A neutral F vacancy (site 1 of 3) in α-CaAlF5 (space group C2/c) (28-atom cell, from the pure elements) was studied in PBE, where its E_form equals 6.65 eV.

The (110) surface of LiAuCuIn (space group F-43m) (8.8 Å film) was studied in PBE+D3, where its vacuum work function equals 3.73 eV.

O8SnTi3 (space group No. 148) was studied in PBEsol, where its formation energy equals -2.63 eV per atom.

Within RPBE, a (100) film of TaW (about 10 Å thick, with Ti for the outermost Ta) is found to have a vacuum work function of 3.60 eV.

Within r2SCAN, a neutral Fe vacancy in FePdSi4 (space group R-3m) (24-atom cell) is found to have a density of electronic states g(E) within roughly 0.4 eV on either side of the Fermi level of 0.341 states/eV per atom.

A vanadium substitutional on molybdenum (next to 6 Se) in MoSeTe (space group No. 187) (12.5% V) was studied in optB88-vdW (remark: doubtful), where its calculated largest gap near EF equals 0.362 eV.

Within HSE06, an ordered Hf0.5Zr0.5O2(010) slab (space group No. 7) (5.2 Å film) (remark: doubtful: the cells may differ in a second way, such as a distortion that only some of them made, so their differences needn't come from the stated change) is found to have an IP of 8.38 eV.

Cl_I (next to 3 Mn) in I4MnPb (space group No. 166) (1 in 16) was studied in LDA, where its net μ_spin per cell equals 20 μB and its maximum atom-resolved spin moment equals 4.783 μB.

P_Si in C3GeSi4 (space group No. 215) (25% P) was studied in PBEsol, where its unit-cell parameter a equals 4.633 Å, its mean dopant-site bond length (CN = 4) equals 1.978 Å and its change in average atomic volume equals -2.010 %.

Within PBE, Al_Cu (q = 0) (next to 7 Al and 4 Cu) in AgAl5Cu4 (space group No. 8) (30-atom cell) is found to have a density of electronic states g(E) within roughly 0.4 eV on either side of the Fermi level of 0.231 states/eV per atom.

ordered Ba0.2Sr0.8 (space group No. 166) was studied in optB88-vdW, where its density of electronic states g(E) within roughly 0.4 eV on either side of the Fermi level equals 1.313 states/eV per atom.

an ordered Mg0.75Zn0.25O(11-20) slab (space group No. 166) (4.5 Å film) was studied in PBE+D3(BJ), where its IP equals 3.94 eV.

Within PBEsol, the (11-20) surface of wurtzite AlAs (space group P63mc) (8.1 Å film) is found to have an IP of 5.54 eV. Measurements on AlAs (F-43m) find an ionisation energy of 6 eV.

Ba2Bi3 (space group No. 71) was studied in PBEsol, where its density of electronic states g(E) within roughly 0.2 eV on either side of the Fermi level equals 0.446 states/eV per atom.

Within vdW-DF-cx, a sheet of SbScSe2Te (space group No. 160) (1 layer) (remark: doubtful) is found to have an IP of 5.21 eV.

Within PBE, Ni3RuSi8 (space group Pm-3m) is found to have a density of electronic states g(E) within roughly 0.4 eV on either side of the Fermi level of 0.247 states/eV per atom.

Sb substituting for Se in Janus SnSSe (space group P3m1) (under +0.75% of biaxial strain in the (0001) plane, 1 in 9) was studied in LDA (remark: doubtful), where its net μ_spin per cell equals 0.000 μB and its maximum atom-resolved spin moment equals 0.000 μB.

A sheet of HfTaSe4 (space group P2/m) (1 layer) was studied in rev-vdW-DF2, where its calculated bandgap energy equals 0.00 eV.

AlAs2B (space group No. 115) was studied in PET-OMat-S (machine-learned potential) (remark: doubtful: the cell and its end members may not have kept one structure), where its ΔH_mix relative to BAs (F-43m) and AlAs (F-43m) equals 204.0 meV atom⁻¹.

Within PBEsol, a neutral Zr-on-Hf antisite (site 1 of 2) in Hf3ZrTi2N6 (space group P2/m) (24-atom cell) is found to have a density of electronic states g(E) within roughly 0.4 eV on either side of the Fermi level of 0.363 states/eV per atom.

a hafnium indium carbide MAX phase(10-10) slab (14.4 Å film) was studied in vdW-DF-cx, where its density of electronic states g(E) within roughly 0.2 eV on either side of the Fermi level equals 0.506 states/eV per atom.

NbCoPb (space group F-43m) was studied in SevenNet-0+D3(BJ) (machine-learned potential), where its atomic volume equals 17.9 A^3/atom.

A sheet of 2H-tin disulfide (5 layers) was studied in PBE+D3(BJ), where its conduction band minimum below the vacuum level equals 5.22 eV. In experiments on SnS2 (P-3m1), the electron affinity is 4.16 eV (single crystal, 300 K, slight surface contamination, possible band bending, XPS and IPES).

Within PBE+D3(BJ), CdZnBr4 (space group C2/m) (remark: without LO-TO splitting) is found to have a highest phonon wavenumber at q = 0 (without LO–TO splitting) of 176 1/cm.